First-principles data

When N substituting for O in H4FeO2Cl2 in C2/m (25% N) is calculated with hybrid DFT (HSE06), the calculated energy gap between occupied and unoccupied states is 2.260 eV, the total spin moment per cell is 9 Bohr magnetons and the maximum site-projected spin moment is 3.951 Bohr magnetons.
We ran DFT-PBE on the neutral Hg(Se) defect in ordered HgTe0.5Se0.5 in P-4m2 (32 atoms/cell) and found that its calculated energy gap between occupied and unoccupied states is 0.000 eV.
When AlBNAs in Cm (with -1.5% equibiaxial strain parallel to (10-10) in the ordered crystal's frame) is calculated with DFT-PBEsol, the calculated energy gap between occupied and unoccupied states is 0.000 eV.
When a neutral As-on-Ag antisite in Ca3Ag3PAs2 in P3 (27-atom cell) is calculated with PBEsol0 (remark: doubtful: the step to a band edge, which was taken from another method's bands, may not hold here), the calculated energy gap between occupied and unoccupied states is 0.000 eV.
When the Cu(Zn) defect in magnesium zinc oxide Mg2ZnO3 in P-3m1 (1 of 9 replaced) is calculated with hybrid DFT (HSE06), the calculated energy gap between occupied and unoccupied states is 2.281 eV, the total spin moment per cell is 1 Bohr magnetons and the maximum site-projected spin moment is 0.748 Bohr magnetons.
We ran DFT-PBE on ordered Cd0.5Zn0.5O in R3m and found that its calculated energy gap between occupied and unoccupied states is 0.072 eV.
We ran DFT (LDA) on the Al(Si) defect (site 1 of 2) in ordered Sn0.1Si0.4Ge0.5 in I-4m2 (Al doping level: 12.5%) and found that its calculated energy gap between occupied and unoccupied states is 0.000 eV.
We ran revPBE on H2PbFe2As2O10 in C2/m (remark: not the ground state) and found that its calculated energy gap between occupied and unoccupied states is 0.057 eV.
We ran DFT (LDA) on the Sb(S) defect in HfSSe in P-3m1 (1 of 8 replaced) and found that its calculated energy gap between occupied and unoccupied states is 0.000 eV.
We ran DFT-PBE on the Cu(Cd) defect (3-fold site) in Cd2AsCl in P3m1 (doped with 12.5% copper, biaxially strained by -1.2% in the ordered crystal's own (0001) plane) and found that its calculated energy gap between occupied and unoccupied states is 0.000 eV.
We ran PBE+D3(BJ) on the neutral V(As) defect in NaBiAsBr in R3m (28 atoms/cell) and found that its calculated energy gap between occupied and unoccupied states is 0.000 eV.
When Mn substituting for Cu (site 1 of 2) in Cu2ZnGeSe4 in I-4 (25% Mn) is calculated with DFT (LDA), the calculated energy gap between occupied and unoccupied states is 0.000 eV.
We ran DFT-PBE on AlGaNP in Pm and found that its calculated energy gap between occupied and unoccupied states is 0.000 eV.
We ran DFT-PBEsol on the Mn(Cd) defect in cinnabar CdTe in P3121 (Mn doping level: 8.33%) and found that its calculated energy gap between occupied and unoccupied states is 0.027 eV.
We ran LAK on the neutral Pd(i) defect in half-Heusler YPdSb (24 atoms/cell) and found that its calculated energy gap between occupied and unoccupied states is 0.000 eV.
We ran DFT-PBE on the Cd(In) defect (site 3 of 4) in indium gallium aluminum antimonide In4GaAlSb6 in Pm (1 of 8 replaced) and found that its calculated energy gap between occupied and unoccupied states is 0.000 eV.